DFT results

When dissolved Zr in W2C (P-31m) (rich limits set by the pure elements or spontaneous vacancies, ignoring other compounds) is calculated with PBEsol on r²SCAN geometries (remark: the same calculation in r2SCAN missed its lab check), the equilibrium activation energy Q for diffusion via W vacancies in the W-rich limit, measured from its lowest-energy site is 5.01 eV and the C-rich equilibrium activation enthalpy of diffusion via V_W, with its most stable site as the zero of energy is 4.90 eV.

We ran optB86b-vdW on r²SCAN geometries on Nb solute in WSi2 (tungsten silicide) (I4/mmm) (rich limits set by the pure elements or spontaneous vacancies, ignoring other compounds) (remark: the same calculation in r2SCAN missed its lab check; may not be converged with the cell's size; this route is in doubt) and found that its equilibrium activation energy Q for diffusion via W vacancies in the W-rich limit, measured from its lowest-energy site is 9.49 eV and its Si-rich equilibrium activation enthalpy of diffusion via V_W, with its most stable site as the zero of energy is 8.56 eV.